r²SCAN run on Ga₃In₃As₅Sb (Pmm2, no. 25), bismuth substitutional on antimony, 1 out of 4 finished: substitution energy = 0.52 eV
GGA-PBEsol run on D022 Al₃Ta, niobium substitutional on aluminum (site 1 of 2), 1 out of 27 finished: substitution energy = 1.02 eV
HSE06 run on wurtzite BP, antimony substitutional on phosphorus, 1 out of 36 finished: substitution energy = 2.62 eV
r2SCAN+D3(BJ)-ATM run on ordered In₀.₇₅Al₀.₂₅Sb (I4̄2m, no. 121), cadmium substitutional on indium (site 2 of 2), 1 out of 12 finished: substitution energy = 0.68 eV
rev-vdW-DF2 run on Al₂GaTe₃ (C2/m, no. 12), silicon substitutional on aluminum (next to 1 Al and 3 Te), 1 out of 12 (remark: doubtful: it includes the strain energy of another functional's geometry) finished: substitution energy = 1.69 eV
r2SCAN+D3(BJ) run on In₂S₃ (Pbam, no. 55), selenium substitutional on sulfur (site 2 of 3), 1 out of 24 finished: substitution energy = 0.22 eV
vdW-DF3-opt1 run on Rh₃WMg₂ (P4/mmm, no. 123), lead substitutional on magnesium, 1 out of 8 (remark: doubtful: it includes the strain energy of another functional's geometry) finished: substitution energy = 0.62 eV
LDA run on ZnCaRb₂F₆ (Fm3̄m, no. 225), sulfur substitutional on fluorine, 1 out of 24 (remark: doubtful: it includes the strain energy of another functional's geometry) finished: substitution energy = 6.57 eV
r2SCAN+rVV10 run on perovskite ScYO₃, lanthanum substitutional on yttrium, 1 out of 8 (remark: doubtful: it includes the strain energy of another functional's geometry) finished: substitution energy = 0.38 eV
TM run on Al₃Ti₄ (Cmmm, no. 65), silicon substitutional on aluminum, 1 out of 12 (remark: doubtful: it includes the strain energy of another functional's geometry) finished: substitution energy = -0.81 eV
MACE-MPA-0 (machine-learned potential) run on β-B₃Si, platinum substitutional on boron (site 2 of 4), 1 out of 24 finished: substitution energy = 1.93 eV
r2SCAN+SOC run on ReCsF₈ (P4/nmm, no. 129), potassium substitutional on cesium, 1 out of 4 finished: substitution energy = 0.36 eV
r2SCAN+rVV10 run on HfNb2Mo (P4/mmm), Cr substituting for Nb, 1 in 16 finished: substitution energy = 0.94 eV
optPBE-vdW run on AlAgY (P31m, no. 157), lead substitutional on silver (next to 6 Al and 3 Y), 1 out of 9 (remark: doubtful: it includes the strain energy of another functional's geometry) finished: substitution energy = 0.89 eV
PET-OMat-S (machine-learned potential) run on NiGe (P4/nmm), Pt substituting for Ni, 1 in 16 finished: substitution energy = -0.14 eV
r²SCAN run on RuW₂Se₄ (P1̄, no. 2), bromine substitutional on selenium (site 3 of 4), 1 out of 16 finished: substitution energy = 0.65 eV
r2SCAN+D3(BJ) run on trigonal Se (P3₁21, no. 152), bismuth on a lattice site, 1 out of 27 (remark: doubtful) finished: substitution energy = 0.03 eV
LDA run on Pt₄Rh (R3̄m, no. 166), iridium substitutional on platinum (next to 12 Pt), 1 out of 28 (remark: doubtful: it includes the strain energy of another functional's geometry) finished: substitution energy = 0.26 eV
r2SCAN-L run on Rh₆MgSi₄ (P6̄m2, no. 187), antimony substitutional on silicon (9-fold site), 1 out of 12 (remark: doubtful: it includes the strain energy of another functional's geometry) finished: substitution energy = 1.43 eV
r2SCAN+rVV10 run on Sc3Co2In4 (P-6), Fe substituting for Co (6-fold site), 1 in 6 finished: substitution energy = 0.65 eV
PET-MAD-S 1.6 (machine-learned potential) run on As8Se3 (R-3m), Br substituting for Se (6-fold site), 1 in 12 (remark: doubtful: it includes the strain energy of another functional's geometry) finished: substitution energy = 0.03 eV
GGA-PBEsol run on Sc₈P₃S₄O (R3̄m, no. 166), carbon substitutional on phosphorus, 1 out of 6 finished: substitution energy = 1.39 eV
HSE06 run on rock salt ScN (Fm3̄m, no. 225), calcium substitutional on scandium, 1 out of 27 finished: substitution energy = 4.43 eV
r²SCAN run on Ti₂HfGeO₈ (Pmm2, no. 25), bismuth substitutional on germanium, 1 out of 4 finished: substitution energy = 3.22 eV